Calculations on the cleavage of the Si–Ge bond by aqueous OH⁻ in the Si(GeH3)(SiH3)(OH)-GeH3 cluster model of SiGe (3 further explicit waters, etchant at 1 mol/L, associative path) with ωB97M-V/C-PCM//B3LYP-D4 (remark: this method missed its lab check; no saddle was found, so a constrained structure stands in for it) yield a Gibbs energy of the second transition state relative to the separated reactants (Si-Ge breaks, 25 °C) of -0.8 kJ/mol.
With PBE0-D3(BJ)/SMD//B3LYP-D4, we obtain for the aqueous cleavage of the Si-O bond of Si(OH)2F-OH by HF2⁻ with NH4⁺ (3 further explicit waters, etchant at 1 mol/L, its parts already together, associative path) (remark: this method missed its lab check; in ωB97M-V/SMD it lies below a neighboring minimum, so is no barrier from that side) a Gibbs energy of the second transition state relative to the separated reactants (H transfer, 25 °C) of 13.1 kJ/mol.
Calculations on OH⁻ attack, with N(CH3)4⁺, on the Si-Si bond of Si(OH)2-Si in water, at an edge site of a ten-atom Si cluster capped with H that models a Si(100) surface (3 further explicit waters, etchant at 1 mol/L, its parts already together, associative path) with LC-ωPBE-D3(BJ)/SMD//B3LYP-D4 (remark: this method missed its lab check; in ωB97M-V/SMD it lies below a neighboring minimum, so is no barrier from that side) yield a Gibbs energy of the second transition state relative to the separated reactants (Si-Si breaks, 25 °C) of 5.7 kJ/mol.
Calculations on the cleavage of the Ta–O bond by aqueous HF2⁻ in the TaO(OH)2-OTaO(OH)2 cluster model of Ta2O5 (4 further explicit waters, etchant at 1 mol/L, a path on which the metal first binds the new group) with PBE0-D3(BJ)/SMD//B3LYP-D4 (remark: this method missed its lab check; no saddle was found, so a constrained structure stands in for it; includes the metal's uptake of water; the metal may hold too few waters; forms with a further bridge, which can be much lower, were left out) yield a Gibbs energy of the second transition state relative to the separated reactants (Ta-F forms and H transfer, 25 °C) of -87.0 kJ/mol.
With PBE0-D3(BJ)/SMD//B3LYP-D4, we obtain for hydrolytic cleavage of the germanium–silicon bond of the SiGe model compound Ge(SiH3)(OH)2-SiH3 by H2O in an aqueous medium (6 further explicit waters, in pure water, direct path with no adduct) (remark: this method missed its lab check; in ωB97M-V/SMD it lies below a neighboring minimum, so is no barrier from that side) a Gibbs energy of the second transition state relative to the separated reactants (2 H transfers, 25 °C) of 126.1 kJ/mol.
Calculations on the aqueous cleavage of the Si-N bond of Si(CH3)2(NH2)-NHSiH3 (a cluster model of SiCN) by HF with H3PO4 (3 further explicit waters, etchant at 1 mol/L, its parts already together, associative path) with PBE0-D3(BJ)/SMD//B3LYP-D4 (remark: this method missed its lab check; in ωB97M-V/SMD it lies below a neighboring minimum, so is no barrier from that side) yield a Gibbs energy of the second transition state relative to the separated reactants (H transfer, 25 °C) of -25.1 kJ/mol.
Calculations on the aqueous cleavage of the Si-Si bond of SiH2-SiH2 in the ring SiH2(SiH2)5 (a cluster model of amorphous silicon) by F⁻ (3 further explicit waters, etchant at 1 mol/L, associative path) with ωB97M-V/C-PCM//B3LYP-D4 (remark: this method missed its lab check; no saddle was found, so a constrained structure stands in for it) yield a Gibbs energy of the second transition state relative to the separated reactants (Si-Si breaks, 25 °C) of 83.1 kJ/mol and a Gibbs energy of the third transition state relative to the separated reactants (Si-O forms, 25 °C) of 80.6 kJ/mol.
With PBE0-D3(BJ)/SMD//B3LYP-D4, we obtain for the Si–N scission of a water-solvated silicon nitride cluster (Si(NHSiH3)F2-NHSiH3) by H3PO4 in combination with the H3O⁺ cation (3 further explicit waters, etchant at 1 mol/L, its parts already together, associative path) (remark: this method missed its lab check; the vibrations don't confirm a saddle) a Gibbs energy of the second transition state relative to the separated reactants (Si-N breaks, 25 °C) of 14.9 kJ/mol.